DFT results

a single Ru adatom on Pd(100) by transition-state theory on r2SCAN+rVV10 with PBEsol's prefactor (remark: this method missed its lab check on barriers; the slab's magnetism may be an artefact; the prefactor is assumed, and may be tenfold off) => rate constant k_ex(25 °C) per path for exchange with a surface atom 1.2 s⁻¹, rate constant k_ex(100 °C) per path for exchange with a surface atom 390 s⁻¹, rate constant k_ex(250 °C) per path for exchange with a surface atom 270000 s⁻¹, rate constant k_ex(400 °C) per path for exchange with a surface atom 1e+07 s⁻¹
gaseous SnH3(SiMe3)⁻, doublet, anion of: trihydrido(trimethylsilyl)tin by ωB97X-D3(BJ) (remark: the ion is at best metastable) => minimum center–ligand bond length r(Sn–H) 1.759 Å, max. central atom-ligand distance d(Sn-H) 1.868 Å, distance between the tin and silicon atoms 2.718 Å, smallest H–Sn–H valence angle 95 deg, max. bond angle H-Sn-H 100 deg, H-Sn-Si bond angle (min.) 97 deg
alpha-quartz SiO2 (space group P3221), Fe on Si's site, charge -1, spin 5/2, about C2 symmetry, nucleus: Si with 4 O at 1.58 to 1.63 Å, 3.15 Å from the atom with the most spin, mean of 2 alike by DFT-HSE06 (remark: the isotropic part lacks core polarization) => weakest principal silicon-29 hyperfine coupling -4.99 MHz, median-magnitude eigenvalue of A(²⁹Si) -5.30 MHz, silicon-29 hyperfine interaction along the principal axis of strongest coupling -7.31 MHz
reaction AlH(acac)* → Al(acac)* + H* on Al-terminated RuAl(100), acac: acetylacetonate by optB88-vdW//rev-vdW-DF2 (remark: this method puts whole depositions too far uphill) => energy change of the surface reaction, each species adsorbed on its own 0.60 eV